formula & space group & case & theory & remark & result \\
\hline
Ca3SSe2 & P-3m1 & at 0.5 GPa & DD-RSH-CAM & - & theoretical minimum direct energy gap 4.523 eV \\
Ba4SrAu2S7O & Cm & - & GGA-PBEsol & doubtful: the gap is so narrow that the bands may be inverted & harmonic average of the effective mass of holes over crystal directions 0.770 mₑ \\
BeHg3S4 & I-42m & - & rVV10 & - & softest optical mode frequency at q = 0 (negative if unstable) 25.09 1/cm \\
CsTlSe & P4/nmm & - & HSE06 hybrid DFT & - & ΔHf -0.8 eV/atom \\
Zr2RuRh & Fm-3m & - & r2SCAN meta-GGA & - & calculated density 9.185 g/cm^3; mean nearest-neighbor separation 2.831 Å; a-axis length 6.538 Å; ⟨d⟩ from the Zr site to its 8 NNs 2.831 Å \\
Ir2NiSi6 & P-3m1 & - & r2SCAN meta-GGA & - & calculated density 7.761 g/cm^3; mean nearest-neighbor separation 2.395 Å; a-axis length 3.946 Å; length of lattice vector c 9.705 Å; ⟨d⟩ from the Ir site to its 8 NNs 2.441 Å \\
InAlPSb & P222_1 & - & PET-OMAD-S (machine-learned potential) & - & compression modulus 57 GPa \\
In3CrNi2O6 & C2/m & - & r²SCAN+rVV10 & - & near-Fermi-level density of states (DOS, window half-width ≈ 0.4 eV) 0.361 states/eV per atom; spin polarization around the Fermi energy 92.47 %; max. atomic spin moment ms 2.287 μB; E_mix (ref. InCrO2 and InNiO2, both R-3m) -8.719 meV per atom \\